A hydrogen interstitial defect in Cl6Cs2LiSc (R-3m, no. 166) (defect formation energy minimized over growth conditions) was studied in r²SCAN+rVV10 with HSE06 band edges, where its formation energy for EF in the middle of the band gap equals 1.74 eV.
the Bi2SnTe4(10-110) surface (R-3m, no. 166) (Te termination above Bi, from the bulk band edges) was studied in r²SCAN+rVV10, where its electron affinity χ equals 4.0 eV.
The (01-11) surface plane of Nb2C (niobium hemicarbide) (P-3m1, no. 164) (Nb termination above C) was studied in r2SCAN, where its work function φ equals 4.3 eV.
Within r²SCAN with HSE06 band edges, an arsenic monovacancy in As2BaO6 (C2/c, no. 15) (site multiplicity 4, Wyckoff letter e, coordinates 0 0.69 0.25) is found to have a (0/+) thermodynamic transition level above the valence band edge of 1.83 eV, a (0/+) thermodynamic transition level below the conduction band edge of 3.17 eV, a (-/0) thermodynamic transition level above the valence band edge of 2.60 eV, a (-/0) thermodynamic transition level below the conduction band edge of 2.40 eV, a (2-/-) thermodynamic transition level above the valence band edge of 2.93 eV and a (2-/-) thermodynamic transition level below the conduction band edge of 2.07 eV.
Magnesium at the aluminum position in AlCa3N3 (P21/c, no. 14) was studied in r²SCAN with HSE06 band edges, where its no. of unpaired e⁻ (charge +2) equals 1, its no. of unpaired e⁻ (charge +1) equals 0.00, its no. of unpaired e⁻ (charge 0) equals 1 and its no. of unpaired e⁻ (charge -1) equals 0.00.
A sodium monovacancy in Cl6Cs2ErNa (Fm-3m, no. 225) (defect formation energy minimized over growth conditions) was studied in r²SCAN+rVV10 with HSE06 band edges (remark: further charges may be stable), where its formation energy E_f of the defect with charge +1 for a Fermi level at the top of the valence band equals 1.16 eV, its formation energy E_f of the defect with charge 0 for a Fermi level at the top of the valence band equals 1.26 eV and its formation energy E_f of the defect with charge -1 for a Fermi level at the top of the valence band equals 2.95 eV.
the ordered Cd0.8Zn0.2S(11-20) surface (R3m, no. 160) (Cd4ZnS5 termination above Cd4ZnS5, from the bulk band edges) was studied in HSE06, where its electron affinity χ equals 4.3 eV.
Tungsten at the tantalum position in AgCu2Se4Ta (P-42m, no. 111) (defect formation energy minimized over growth conditions) was studied in r²SCAN+rVV10 with HSE06 band edges, where its formation energy for EF in the middle of the band gap equals 1.37 eV.
Within r²SCAN with HSE06 band edges, a hydrogen interstitial defect in Ba3F10Hf (Cmcm, no. 63) is found to have a (-/+) thermodynamic transition level above the valence band edge of 5.85 eV and a (-/+) thermodynamic transition level below the conduction band edge of 3.11 eV.
L-antimony(III) oxide fluoride (Pnma, no. 62) was studied in r²SCAN+rVV10, where its energy above the convex hull equals 0.0 meV/atom, its energy of cohesion equals 4.12 eV atom⁻¹, its volumetric mass density equals 5.38 g/cm³ and its formation energy with SOC equals -1.931 eV atom⁻¹.
the GeS4Sc6(001) surface (Cmcm, no. 63) (Sc termination above S and Sc and, on the other side, S termination above Sc) was studied in r2SCAN, where its average surface energy of the two slab faces equals 1.24 J/m² and its mean surface stress (fxx + fyy)/2 (tension positive) equals 0.5 N/m.
the Ca2InPd2(11-1) surface (C2/c, no. 15) (In termination above Ca) was studied in r2SCAN, where its work function φ equals 3.3 eV.
the O19Ru4Sr7(010) surface (C2/m, no. 12) (a half layer of O termination above Sr7Ru4O7, 12 O and Sr7Ru4O7) was studied in r2SCAN, where its tensile surface stress τ averaged over in-plane directions equals -0.7 N/m.
Within HSE06, In_i diffusion in β-gallium sesquioxide (triply positive) (remark: In r2SCAN a form with the displaced host atom further from the guest, or the host further rearranged, lies up to 0.2 eV below the lowest compact form; this method missed its lab check) is found to have a migration energy barrier in the [0 1 0] direction of 0.98 eV.
The lithium self-interstitial in Li3Sb2Sm (P-3m1, no. 164) was studied in HSE06 (remark: 4f levels left out), where its (0/+) thermodynamic transition level above the valence band edge equals 0.07 eV and its (0/+) thermodynamic transition level below the conduction band edge equals 0.00 eV.
BrClS2Sc2 (Pmm2, no. 25) was studied in r²SCAN+rVV10, where its atomic volume equals 24 Å3/atom.